Computed values

With rev-vdW-DF2, we obtain for Al(acac)(CH3)2 adsorbed on Al/Cu-terminated θ-CuAl2(101) (acac: acetylacetonate) a shortest adsorbate-to-substrate C–Cu bond distance of 2.07 Å, a shortest adsorbate-to-substrate O–Al bond distance of 1.84 Å, a r(Al–C) within the adsorbate of 1.97 Å, a d_max(C-C) within the adsorbate of 1.52 Å, a longest Al-O bond length in the adsorbate of 1.93 Å and a longest C-O bond length in the adsorbate of 1.50 Å.